First-principles data

Ni6CuZnN2 (Pm-3m)
functional: PBEsol
G: 67 GPa
Young modulus: 183 GPa

perovskite BaZrS3
functional: an optimally tuned hybrid (PBE-based)
tuned fraction of short-range exact exchange: 26.9 %
spread of the Wannier function used for tuning: 2.66 Å²

PbGe7O16 (10-1) (P2, #3)
functional: r2SCAN
remark: may be polar
E_surf: 0.81 J/m²

Na3Al2V3O12 (Ia-3d, #230)
functional: r2SCAN
G: 65 GPa
Young modulus: 163 GPa